According to HSE06-D3(BJ)//r2SCAN+rVV10 with a ωB97M-V cluster correction, the etch step (*Si)2(*SiH)Si(NH2) + HF(g) → (*Si)(*SiH)SiF(NH2) + *SiH (HF breaking the Si-Si back bond) on Si(100)-(2×1) saturated with coadsorbed NH₂ and H (one of each per dimer, NH₂ in a same-side arrangement along the row) (simulation cell of 1.18 nm²) (remark: r2SCAN+rVV10 missed its lab check on barriers) has an activation energy from the adsorbed state of 1.92 eV, a transition state energy ETS referenced to the free reactants of 1.21 eV and a reverse barrier height of 1.97 eV.

According to DD-PBE0 on HSE06 geometries, an Os_{Mg} center in magnesia (MgO) (charge +1, spin 1/2, about D4h symmetry, nucleus: Os with 6 O at 2.07 to 2.14 Å, part of the defect and with the most spin) (remark: transition-metal guests' couplings missed their lab check; much of the isotropic part may be the PAW potential's error; the PAW potential made test molecules' isotropic parts too large; the orbital term is left out, and may be large; the isotropic part lacks core polarization) has an A_iso(¹⁸⁹Os) of -421 MHz.

At the PBEsol ΔSCF on r2SCAN+rVV10 geometries level, a C atom (bonded to 3 H and C; C-C 1.53 Å) of intact adsorbed tBuNH2 on Ir(111) with one fcc-bound O atom per four top-layer Ir atoms (2×2 periodicity) (surface coverage 0.98 nm⁻²) (remark: its lab check passed, but had no case like this; the hole is probably overscreened in this small cell) shows a C 1s BE (vs. EF, one-point calibration to experiment) of 285.03 eV.

At the DD-PBE0 on HSE06 geometries level, a Ti_{Hf}-Zr_{Hf} pair in ferroelectric orthorhombic hafnium dioxide (charge +1, spin 1/2, about C1 symmetry, nucleus: Hf with 7 O at 2.09 to 2.23 Å, 2.14 Å from the atom with the most spin) (remark: hardly checked against measurements for such a metal; a lower, rearranged state exists; the electron may be partly the host's own; the isotropic part lacks core polarization) shows an isotropic component of the ¹⁷⁷Hf hyperfine tensor of -16.8 MHz and a ¹⁷⁷Hf anisotropic hyperfine parameter b (A∥ = a + 2b) of -0.53 MHz.

According to hybrid DFT (HSE06), V_Si near the interface of SiO₂ on polar 4H-SiC surfaces (interface model 3) (3.2 Å into 4H-SiC from interface 1 (Si face, (0001), 4H-SiC/SiO₂), site bonded to 4 C) (remark: one site in one model; this method missed its lab check) has a Fermi level above the amorphous SiO₂ VBM at which charge states -2 and -3 have equal formation energy of 5.28 eV and a thermodynamic transition level (-2/-3), energy below the conduction band minimum of amorphous SiO₂ of 2.19 eV.

At the r2SCAN+rVV10 level, the reaction O-H* + SiH(NMe2)3 → O-SiH(NMe2)2* + HNMe2 (first ligand exchange) on hydroxylated anatase TiO₂(001) with 4.7 terminal OH/nm² (A = 1.28 nm² per surface cell) shows a zero-point vibrational energy (ZPVE) correction to the reaction energy between separated reactants and separated products of 0.01 eV.

According to LAK on r2SCAN geometries, Ge (Fd-3m) with Cd on 3.12% of the Ge sites (1.4×10²¹ cm⁻³) (periodic array of neutral dopants, at the undoped r2SCAN lattice, no spin-orbit coupling, conduction band edge taken at L) (remark: not checked against measurements) has a shift of the valence band maximum on doping, referenced to the host atomic cores of 0.467 eV, an unfolded spectral weight of the valence band maximum of 77 %, a projection of the VBM state onto Cd of 8.5 %, an EC(doped) − EC(undoped) with the host cores aligned of 0.135 eV, a Bloch character retained by the conduction band edge of 84 % and a Cd contribution to the conduction band minimum of 0.8 %.

At the RPBE level, a single Fe adatom at a close-packed step of Au(100) shows a step attachment energy at the ascending step edge, relative to the terrace (negative if bound to the step) of -0.069 eV.

At the DD-PBE0 on HSE06 geometries level, an O_{As}-S_{As} pair in gallium(III) arsenide (GaAs) (charge +1, spin 1/2, about Cs symmetry, nucleus: As with 4 Ga at 2.44 to 2.48 Å, 2.48 Å from the atom with the most spin, mean of 2 alike) (remark: this charge is never the stable one) shows a quadrupole coupling constant e²qQ/h of ⁷⁵As of 30.5 MHz and a net spin within the atom's Voronoi cell of 0.084 electrons.

According to hybrid DFT (HSE06), an Y_{Zn} center in MgO₂Zn (Pmc2₁, no. 26) (ordered alloy) has a r_min(Y–O), charge state q = +1 of 2.11 Å and a distance of the Y atom from the lattice site, charge +1 of 0.12 Å.

At the HSE06 at r2SCAN's lattice level, an O_{P}-Hᵢ pair in gallium(III) phosphide (GaP) (charge +2, Cs symmetry, local vibrational mode: the 2nd highest of 4, a bend or wag of H across its bond to O) shows a harmonic frequency calculated in the 64-atom host supercell with one k-point of 1024 cm^-1.

According to hybrid DFT (HSE06), a regular Hf-O bond near the interface of an orthorhombic HfO₂(100) film on amorphous SiO₂ (0.6 Å into the orthorhombic HfO2 from interface 1, total charge 0, reaction: Hf-O + H2 → Hf-H + H-O) (remark: one path at one site in one model; not checked against measurements) has an energy of the initial state with respect to the neutral site plus free H₂ of 0.19 eV, a ΔETS vs. neutral site + H₂(g) of 1.78 eV and a final-state energy relative to the isolated neutral site and gas-phase H₂ of 0.90 eV.

At the G0W0@ωB97X-D3(BJ)//ωB97X-D3(BJ) level, gaseous Ta(NtBu)(NEt2) (name: (tert-butylimido)(diethylamido)tantalum) (remark: not checked against measurements) shows a binding energy of occupied level 19 counted down from the HOMO, degenerate levels counted once of 21.2 eV, a binding energy of occupied level 20 counted down from the HOMO, degenerate levels counted once of 22.1 eV, a binding energy of occupied level 21 counted down from the HOMO, degenerate levels counted once of 22.3 eV, a binding energy of occupied level 22 counted down from the HOMO, degenerate levels counted once of 23.1 eV, a binding energy of occupied level 23 counted down from the HOMO, degenerate levels counted once of 24.6 eV and a binding energy of occupied level 24 counted down from the HOMO, degenerate levels counted once of 26.2 eV.

At the HSE06 on r2SCAN geometries level, a Ga atom (with a share of the trapped electrons; neighbours O at 1.88, 1.90 and 1.95 Å; nearest metal In at 2.63 Å; 1.7 Å from the defect) at an O vacancy (charge 0; the missing O was bonded to 1 In, 2 Ga and 1 Zn; nearest metals In at 1.6 Å, Ga at 1.7 Å, Ga at 2.3 Å, Zn at 2.8 Å and Ga at 3.4 Å) in amorphous In-Ga-Zn oxide (In:Ga:Zn = 2:3:1) (remark: such values missed their lab check; a learned potential made the glass) shows a C_Q(⁷¹Ga) of -13.7 MHz and an electric field gradient asymmetry parameter of 0.41.

According to optB88-vdW//rev-vdW-DF2, SiHCl₂ adsorbed on (100)-oriented CoSi with Co/Si termination after predeposition of 13.7 Si atoms/nm² (in-plane cell area 1.17 nm²) (remark: the same calculation in rev-vdW-DF2 missed its lab check on clean surfaces) has a formation energy relative to HCl(g), SiH₄(g) and H₂(g) of -2.63 eV and a ΔE_ads relative to the clean surface (positive = weaker adsorption) of 0.36 eV.

According to r2SCAN+rVV10, w-GaN:Fe with Fe at 4.17% of cation sites (stress-free, Ga₄₆Fe₂N₄₈ SQS supercell, one configuration) (remark: not checked against measurements) has a longitudinal acoustic velocity along c (open circuit) of 8.12 km/s.

According to hybrid DFT (HSE06), a N_{O}-Liᵢ pair in α-quartz silicon dioxide (P3₂21, no. 154) (charge -1, spin 1/2, about C1 symmetry, nucleus: N with 2 Si at 1.62 to 1.63 Å and 1 Li at 1.89 Å, part of the defect, 4.43 Å from the atom with the most spin) (remark: this charge is never the stable one) has a smallest-magnitude principal value of the ¹⁴N hyperfine tensor of 0.78 MHz, a principal component of A(¹⁴N) with the second-largest magnitude of 0.80 MHz, a ¹⁴N HFC tensor principal value of greatest magnitude of 1.05 MHz and a core contribution to A_iso(¹⁴N) of -0.03 MHz.

According to HSE06 on r2SCAN geometries, an O atom (bonded to 3 In and 1 Ga; to 2 In and 1 Ga without the defect; 3.45 Å from the defect) at interstitial H (charge -1; as a hydroxyl; nearest metals Zn at 2.2 Å, Zn at 2.4 Å, Zn at 2.5 Å, In at 3.0 Å and In at 3.1 Å) in In-Ga-Zn oxide (amorphous, 3:2:1 metal atomic ratio) (remark: such values missed their lab check; a learned potential made the glass; the structure isn't a minimum in HSE06; it may ionize in a larger cell; metals trap two of the electrons, and in HSE06 such forms are almost never as stable as charge +1) has an oxygen-17 quadrupolar coupling C_Q of -2.56 MHz.

At the DFT (LDA) level, Al₀.₇₅Sc₀.₂₅N, layered hexagonal, buckling suppressed by constraint, Zr dopant on 6.25% and compensating V_cation on 2.08% of cation sites (epitaxially strained to the (0001) plane of the wurtzite phase at +3% biaxial strain, single Al₃₂Sc₁₂Zr₃N₄₈ SQS) (remark: not checked against measurements) shows a cell parameter a of 3.358 Å and a lattice parameter c of 4.305 Å.

At the r2SCAN with a full core hole level, an O atom (neighbours Zn at 1.94 Å (which has 4 O), Zn at 2.01 Å (4 O), Zn at 2.02 Å (4 O), Zn at 2.03 Å (4 O)) in amorphous gallium-zinc oxide (1:5 Ga:Zn) (pristine, quenched model 4, 1 eV broadening, energies calibrated against the measured ZnO peak) (remark: not checked against measurements; a learned potential made the glass) shows an O K-edge XAS peak cross-section (1st of 3 peaks) of 1.12 Mb, a σ_abs at O K-edge peak 2 of 3 of 0.60 Mb and an absolute height of the 3rd of 3 oxygen K-edge absorption peaks of 0.57 Mb.

According to HSE06 ΔSCF on r2SCAN+rVV10 geometries, an N atom (bonded to 2 C and Si, and to Si of the surface) of intact adsorbed SiMe2(NMe2)2 on bare Si0.5Ge0.5(100), with buckled dimers (p(2×2)) (coverage 0.82 per nm²) (remark: not checked against measurements; one random arrangement of the alloy; at best metastable, as a reacted form is lower) has a change in N 1s binding energy from that of N bonded to one Si and 2 C in bis(dimethylamino)dimethylsilane vapour of 1.50 eV.

At the DFT (r2SCAN) level, ZnTe:P (F-43m, N_P = 2.8×10²⁰ cm⁻³, 1.56% of Te sites) (periodic impurities in the neutral charge state, lattice vectors from r2SCAN+rVV10 before doping) (remark: not checked against measurements) shows a mean stress-free linear lattice strain of -0.197 %, a relative change in lattice parameter per unit dopant concentration of -7.07 Å3 and a computed shift in band-gap energy when only the dopants' lattice strain is included of 0.030 eV.

According to PBEsol on HSE06 geometries, a C_{O}-Y_{Al} pair in alpha-aluminium oxide (R3̄c, no. 167) (charge -1, spin 1/2, about C1 symmetry, nucleus: Y with 5 O at 2.07 to 2.29 Å and 1 C at 2.20 Å, part of the defect, 2.2 Å from the atom with the most spin) has a net spin within the atom's Voronoi cell of 0.071 electrons.

At the BEEF-vdW on rev-vdW-DF2 geometries level, an ordered monolayer of the thiol C12H26S (R-SH → RS* + ½ H2, R = dodecyl) on uncoated beta-Mo₂N(001) (grafting density 5.54 molecules/nm², 1 per simulation cell) (remark: this kind of calculation missed its lab check; r2SCAN+rVV10's magnetism here may be an artefact; such changes were mostly too negative) shows an overlayer-induced change in work function ΔW of -0.51 eV.

At the rev-vdW-DF2 level, an ordered monolayer of the phosphonic acid C4H11O3P (R-PO(OH)2 → RPO3H* + ½ H2, R = butyl) on Rh(111) (clean surface) (grafting density 4.02 molecules/nm², 1 per simulation cell) (remark: not checked against measurements) shows an energy change per molecule on reaction of the gas with the uncoated surface (negative if energy is released) of -1.75 eV, an area-normalized reaction energy with respect to the uncoated substrate and the vapor (negative values favorable) of -7.0 eV/nm² and a work function of the surface without the monolayer of 5.46 eV.

According to DFT (r2SCAN), a La_{Hf}-V_{O} pair in hafnium zirconate (HfZrO₄) (Pc, no. 7) (polar o-phase, (001) planes stacked Hf/Zr/Hf/Zr, q = +1, O site with 2 × d(Hf–O) of 2.04–2.13 Å and 1 × d(Zr–O) of 2.17 Å) (remark: such values missed their lab check) has an initial-state ΔEB(O 1s), defective minus perfect crystal, for a single atom 3.0 Å from the defect centre (lower signed value of 2 site types there) of -0.22 eV, an initial-state chemical shift of the oxygen 1s binding energy, referenced to the perfect lattice, for the atom with the higher value of 2 distinct kinds lying 3.0 Å from the centre of the defect of 0.26 eV, an initial-state shift in O 1s core-electron binding energy (ΔCEBE) from its perfect-crystal value, for a single atom 3.1 Å from the defect center of 0.62 eV, an initial-state ΔEB(O 1s), defective minus perfect crystal, for a single atom 3.3 Å from the defect centre (lower signed value of 2 site types there) of -0.01 eV, an initial-state chemical shift of the oxygen 1s binding energy, referenced to the perfect lattice, for the atom with the higher value of 2 distinct kinds lying 3.3 Å from the centre of the defect of 0.27 eV and an initial-state shift in O 1s core-electron binding energy (ΔCEBE) from its perfect-crystal value, for a single atom 3.4 Å from the defect center of 0.14 eV.

According to r2SCAN+rVV10//rev-vdW-DF2, the reaction ScCp2Cl* → ScCp2* + Cl* on Al/Sc-terminated Al3Sc(111) precovered with 6.9 CH3 per nm² (in-plane cell area 2.03 nm²) (remark: the same calculation in rev-vdW-DF2 missed its lab check on clean surfaces' barriers; it binds differently on the clean surface) has an ETS(covered) − ETS(clean), both relative to the gas phase of 1.48 eV.

At the PBEsol on HSE06 geometries level, a Ti_{Al}-Zr_{Al} pair in aluminium nitride (AlN) (charge 0, spin 1, about Cs symmetry, nucleus: Al with 4 N at 1.83 to 1.90 Å, 3.23 Å from the atom with the most spin, mean of 2 alike) (remark: the ground state is unsure; the isotropic part lacks core polarization) shows an a_iso(²⁷Al) of 14.9 MHz and a ²⁷Al anisotropic hyperfine constant b (A∥ = a + 2b) of 1.12 MHz.

At the r2SCAN with semicore states level, an O atom (bonded to 2 In and 2 Ga at 1.87 to 2.56 Å) in amorphous indium-gallium oxide (1:1 In:Ga) (quenched structure 5, no defects) (remark: such values missed their lab check; a learned potential made the glass; the sign means little, as η is near 1) shows an oxygen-17 quadrupolar coupling C_Q of -2.95 MHz.

At the PBEsol (partly with r2SCAN force constants) + T-matrix level, a La_{C} center in 4H-carborundum (4H, La on the C(h) site, relaxed off-center, q = +2, 1 unpaired electron) (remark: not checked against measurements; the defect's scattering is probably a little low; a charged defect's resonance can depend on the cell's size; leaves out scattering by the defect's spin or reorientation; from a small supercell, whose images affect the defect strongly; sensitive to a small gap between the defect's levels) shows a f_res,min from the phonon scattering phase shifts, sharp or broad resonance of 2.5 THz.

According to DFT (r2SCAN), an O vacancy with added SH near the interface of amorphous SiO2 on amorphous InGaZnO4 (1.3 Å into the amorphous InGaZnO4 from interface 1) (remark: one site in one model; a lower structure may be missing; the passivant doesn't stay bonded at the defect; includes a wider rearrangement of the stack; an unsure charge correction; not checked against measurements) has a SH binding energy referenced to the free radical (EF at the valence band edge EV of amorphous InGaZnO₄, positive if favorable) of 5.00 eV and a SH binding energy Eb (vs. free radical, positive = bound, EF at a-InGaZnO₄ midgap) of 2.74 eV.

According to transition-state theory on rev-vdW-DF2//r2SCAN+rVV10, the ligand transfer F* + AlCl(CH3)2 → Cl* + AlF(CH3)2, which hands Cl to a top Al atom (originally bonded to 5 F) on α-AlF₃, (112̄0) surface (surface area of 1.39 nm² per cell) (remark: r2SCAN+rVV10 missed its lab check on barriers; a higher saddle may lie on the way; a lower path may exist; the products lie above the transition state) has a log10(k/s⁻¹) from the adsorbed state at 150 °C of 10.0, a log10(k/s⁻¹) from the adsorbed state at 250 °C of 10.5 and a log10(k/s⁻¹) from the adsorbed state at 350 °C of 10.7.